PET-OMat-S (machine-learned potential) gives the (100) face of Ga-Pb-Sn compound GaPb<sub>2</sub>Sn<sub>2</sub> (P2/c) (6.1 Å thick film) a surface energy of 0.26 J/m2.
hybrid DFT (HSE06) predicts that Bi substituting for Zn (site 1 of 3) in BeZnO2 (P3m1) (1 in 12) has a calculated widest gap near the Fermi level of 2.618 eV and a calculated gap between filled and empty levels of 0.000 eV.
DFT-PBE predicts that a neutral hafnium-on-silicon antisite defect (site 2 of 2) in HfZrSi<sub>2</sub>O<sub>8</sub> (I-4m2) (cell size N<sub>atoms</sub> = 36) has a mean outward shift of the defect site's first shell of neighbours of 0.236 Å and a largest shift of a host atom of 0.256 Å.
hybrid DFT (HSE06) gives the (100) face of zirconia (P4<sub>2</sub>/nmc) (16.3 Å thick film) an electron affinity of 1.67 eV. When ZrO2 (phase not stated) is measured, the electron affinity is 2.07 eV.